First-principles data

NaMgIrH4 (space group P21/m), 193Ir Mössbauer spectrum | DFT-r2SCAN | isomeric shift of iridium referred to Ir metal: -0.03 mm/s